At the a mean-field microkinetic model on RPBE//rev-vdW-DF2 (worse than guessing on published processes) level, thermal ALD of TiAl on Al-terminated γ-TiAl(110) from Ti(N(CH3)2)4, then Al(N(CH3)2)3, then H2 (doses: 10 Pa for 2 s then 100 Pa for 10 s then 100 Pa for 10 s, with 5 s purges) (remark: this model missed its lab check; the model has no sink for the precursor's carbon, so any that stays limits growth; saturation is unsure, as dense layers rebuild the surface; no growth of TiAl, with solid TiC favoured; that may be false, as this functional puts deposition too far uphill; not yet steady) shows a net number of Al atoms deposited per unit area per cycle at 400 °C of 0.00 atoms/nm² and a net number of Ti atoms deposited per unit area per cycle at 400 °C of 0.00 atoms/nm².

At the a mean-field microkinetic model on RPBE//rev-vdW-DF2 (worse than guessing on published processes) level, the thermal ALD cycle Ti(C6H6)2 → Al(N(CH3)2)3 → H2 for Al3Ti on the Al-terminated (110) face of Al3Ti (doses: 10 Pa for 2 s then 100 Pa for 10 s then 100 Pa for 10 s, with 5 s purges) (remark: this model missed its lab check; the model has no sink for the precursor's carbon, so any that stays limits growth; saturation is unsure, as dense layers rebuild the surface; no growth of Al3Ti, with solid TiC favoured; that may be false, as this functional puts deposition too far uphill; not yet steady) shows a net number of Al atoms deposited per unit area per cycle at 100 °C of -0.024 atoms/nm² and a net number of Ti atoms deposited per unit area per cycle at 100 °C of 0.00 atoms/nm².

According to a mean-field microkinetic model on rev-vdW-DF2 (worse than guessing on published processes), thermal ALD of RhAl on Al/Rh-terminated RhAl(110) from [RhCl(PF3)2]2, then Al(N(CH3)2)3, then H2 (doses: 10 Pa for 2 s then 100 Pa for 10 s then 100 Pa for 10 s, with 5 s purges) (remark: this model missed its lab check; growth from the precursor alone may be false; unlimited, CVD-like growth from an endless supply of gas, with solid Rh2P favoured; the amount may depend on the film's assumed reach) has a net number of Al atoms deposited per unit area per cycle at 400 °C of 88 atoms/nm² and a net number of Rh atoms deposited per unit area per cycle at 400 °C of 65 atoms/nm².

According to a mean-field microkinetic model on RPBE//rev-vdW-DF2 (worse than guessing on published processes), thermal ALD of Al3Sc on Al/Sc-terminated Al3Sc(111) from ScCp2Cl, then Al(CH3)2Cl, then H2 (doses: 10 Pa for 2 s then 100 Pa for 10 s then 100 Pa for 10 s, with 5 s purges) (remark: this model missed its lab check; the model has no sink for the precursor's carbon, so any that stays limits growth; saturation is unsure, as dense layers rebuild the surface; etching, with solid C favoured; that may be false, as this functional puts deposition too far uphill; etching may be this functional's error) has a net number of Al atoms deposited per unit area per cycle at 200 °C of -0.98 atoms/nm² and a net number of Sc atoms deposited per unit area per cycle at 200 °C of -0.33 atoms/nm².

According to a mean-field microkinetic model on optB88-vdW//rev-vdW-DF2 (worse than guessing on published processes), thermal ALD of NiAl on Al/Ni-terminated NiAl(110) from NiCp(NO), then Al(CH3)2Cl, then H2 (doses: 10 Pa for 2 s then 100 Pa for 10 s then 100 Pa for 10 s, with 5 s purges) (remark: this model missed its lab check; the model has no sink for the precursor's carbon, so any that stays limits growth; saturation is unsure, as dense layers rebuild the surface; no growth of NiAl, with solid Al2O3 favoured; that may be false, as this functional puts deposition too far uphill; not yet steady) has a net number of Al atoms deposited per unit area per cycle at 400 °C of 0.011 atoms/nm² and a net number of Ni atoms deposited per unit area per cycle at 400 °C of 0.0058 atoms/nm².

At the a mean-field microkinetic model on r2SCAN+rVV10//rev-vdW-DF2 (worse than guessing on published processes) level, thermal ALD of CuAl2 on Al-terminated θ-CuAl2(001) from Cu(P(CH3)3)Cp, then Al(C2H5)3 (doses: 10 Pa for 2 s then 100 Pa for 10 s, with 5 s purges) (remark: this model missed its lab check; the precursor already loosens a ligand as it lands; the model has no sink for the precursor's carbon, so any that stays limits growth; saturation is unsure, as dense layers rebuild the surface; no growth of CuAl2, with solid C favoured; that may be false, as this functional puts deposition too far uphill; not yet steady) shows a net number of Al atoms deposited per unit area per cycle at 100 °C of 0.00 atoms/nm², a net number of Cu atoms deposited per unit area per cycle at 100 °C of 0.023 atoms/nm², a net number of Al atoms deposited per unit area per cycle at 200 °C of 0.00 atoms/nm² and a net number of Cu atoms deposited per unit area per cycle at 200 °C of 0.0066 atoms/nm².

According to a mean-field microkinetic model on r2SCAN+rVV10//rev-vdW-DF2 (worse than guessing on published processes), thermal ALD of IrAl on Al/Ir-terminated IrAl(110) from Ir(C2H4)2Cp, then AlH(CH3)2 (doses: 10 Pa for 2 s then 100 Pa for 10 s, with 5 s purges) (remark: this model missed its lab check; the model has no sink for the precursor's carbon, so any that stays limits growth; no growth of IrAl, with solid C favoured; that may be false, as this functional puts deposition too far uphill; not yet steady) has a net number of Al atoms deposited per unit area per cycle at 100 °C of 0.00 atoms/nm², a net number of Ir atoms deposited per unit area per cycle at 100 °C of 0.00 atoms/nm², a net number of Al atoms deposited per unit area per cycle at 300 °C of 0.012 atoms/nm² and a net number of Ir atoms deposited per unit area per cycle at 300 °C of 0.00 atoms/nm².

According to a mean-field microkinetic model on RPBE//rev-vdW-DF2 (worse than guessing on published processes), the CoAl film grown by thermal ALD from sequential Co(CO)3(NO) and Al(CH3)3 exposures, in that order, on Al/Co-terminated CoAl(110) (doses: 10 Pa for 2 s then 100 Pa for 10 s, with 5 s purges) (remark: this model missed its lab check; growth from the precursor alone may be false; the model has no sink for the precursor's carbon, so any that stays limits growth; saturation is unsure, as dense layers rebuild the surface; no growth of CoAl, with solid C favoured; that may be false, as this functional puts deposition too far uphill) has a net number of Al atoms deposited per unit area per cycle at 400 °C of 0.00 atoms/nm² and a net number of Co atoms deposited per unit area per cycle at 400 °C of 0.00 atoms/nm².

According to a mean-field microkinetic model on r2SCAN+rVV10//rev-vdW-DF2 (worse than guessing on published processes), three-step thermal ALD of RuAl with Ru(CO)5, AlCl3 and H2 pulses, in that order, on Al-terminated RuAl(100) (doses: 10 Pa for 2 s then 100 Pa for 10 s then 100 Pa for 10 s, with 5 s purges) (remark: this model missed its lab check; growth from the precursor alone may be false; the model has no sink for the precursor's carbon, so any that stays limits growth; no growth of RuAl, with solid Al2O3 favoured; that may be false, as this functional puts deposition too far uphill) has a net number of Al atoms deposited per unit area per cycle at 300 °C of 0.00 atoms/nm² and a net number of Ru atoms deposited per unit area per cycle at 300 °C of 0.00 atoms/nm².

According to a mean-field microkinetic model on RPBE//rev-vdW-DF2 (worse than guessing on published processes), thermal ALD of Al3Ta on Al-terminated Al3Ta(110) using Ta((CH3)3CN)(N(CH3)2)3 followed by Al(CH3)3 (doses: 10 Pa for 2 s then 100 Pa for 10 s, with 5 s purges) (remark: this model missed its lab check; growth from the precursor alone may be false; the model has no sink for the precursor's carbon, so any that stays limits growth; no growth of Al3Ta; that may be false, as this functional puts deposition too far uphill; the co-reactant alone keeps depositing its own metal; not yet steady) has a net number of Al atoms deposited per unit area per cycle at 300 °C of 0.27 atoms/nm² and a net number of Ta atoms deposited per unit area per cycle at 300 °C of 0.00 atoms/nm².